Calculated properties

Q: What does r2SCAN+rVV10 give for rock-salt lanthanum bismuthide?
A: The mass per unit volume is 7.94 g cm⁻³, the energy above the convex hull of competing phases is -253 meV per atom, the cohesive energy is 4.69 eV/atom and the electronic density of states at the Fermi level N(E_F) is 0.08 per eV per atom.